Calculated properties

| Crystal | System | Functional | Remark | Ca segregation energy relative to the film centre, negative when favourable [eV per Ca] |
|---|---|---|---|---|
| a free-standing (0001) film of 7 cation layers cut from wurtzite (P63mc) ZnO | 2×2 cell, with 2 × (OH⁻ added on the positive face and H⁺ added on the negative face), doped with 1 Ca for Zn per 36 Å² cell, dopants in the outermost cation layer at the polarization's positive face | one-shot HSE06 on r2SCAN+rVV10 orbitals and geometries | the same calculation in r2SCAN+rVV10 missed its lab check | -1.236 |